hexagonal rubidium potassium sodium antimonide RbKNaSb (P6$_{3}$mc) was studied in PET-MAD-S 1.6+D3(BJ) (machine-learned potential), where its V/N equals 39 Å3/atom.
Within rev-vdW-DF2, monoclinic nickel palladium tin sulfide NiPdSn$_{2}$S$_{6}$ (Cm) is found to have a computed band gap of 0.6 eV.
Within vdW-DF3-opt2, tetragonal barium lanthanum titanium nitride BaLaTi$_{2}$N$_{5}$ (P4/mmm) is found to have a density of electronic states g(E) within roughly 0.2 eV on either side of the Fermi level of 0.618 states/eV per atom.
cubic lanthanum iron scandium selenide La$_{2}$FeScSe$_{6}$ (Fm-3m) (at a pressure of 3 GPa) was studied in AM05, where its computed band gap equals 0.0 eV.
Within r²SCAN, K2ZrPoO6 (Fm-3m) is found to have an average electron effective mass of 0.34 m_0.
Within PET-OMAD-S (machine-learned potential), orthorhombic Al$_{7}$InN$_{2}$P$_{6}$ (Pmm2) ([010] axis strained uniaxially by +2.4%) is found to have an E$_{strain}$ of 4.279 meV per atom and a stress along the uniaxial loading direction (positive for tension) of 3.042 GPa.
tetragonal rubidium hafnium telluride Rb$_{4}$HfTe$_{4}$ (I-42m) was studied in GGA-PBEsol, where its average electron effective mass equals 0.67 m_0.
Within r²SCAN, monoclinic Al$_{6}$PAs$_{2}$Sb$_{3}$ (Cm) is found to have a formation energy per atom of -0.4 eV/atom.
Within DD-r2SCANH, Ga4B3N7 (R3) is found to have a computed smallest valence-to-conduction band gap at the same k-point of 5.477 eV.
Rh2AgGe (Fm-3m) was studied in HSE, where its computed band gap equals 0.0 eV.
Mo2NiAs (P21/m) was studied in PBEsol+DMFT, where its largest local d moment surviving at long times in the paramagnet equals 0.162 Bohr magnetons, its instantaneous d-shell moment (maximum over sites) equals 1.785 Bohr magnetons and its quasiparticle mass enhancement factor m*/m$_{b}$ equals 1.173.
monoclinic titanium vanadium oxide TiV$_{3}$O$_{8}$ (Pm) was studied in MACE-MPA-0 (machine-learned potential), where its V/N equals 17 Å3/atom.
monoclinic Zn$_{6}$Te$_{5}$Se (C2/m) was studied in DFT-LDA, where its V/N equals 22 Å3/atom.
WB4 (Immm) (+1.12% shear strain between [100] and [010]) was studied in HISS+SOC, where its computed band gap equals 0.0 eV.
Within r2SCAN+rVV10, rhombohedral magnesium cobalt nickel oxide MgCoNi$_{3}$O$_{8}$ (R-3m) (under biaxial strain of +3% in the (11-20) plane, other dimensions fixed) is found to have a density of electronic states g(E) within roughly 0.4 eV on either side of the Fermi level of 0.656 states/eV per atom, an E$_{strain}$ of 14.86 meV per atom and a half-trace of the in-plane stress tensor (compression negative) of 7.548 GPa.
Within HSE, orthorhombic iron cobalt germanide FeCo$_{3}$Ge (Cmcm) (at a pressure of 6 GPa) is found to have a computed band gap of 0.0 eV.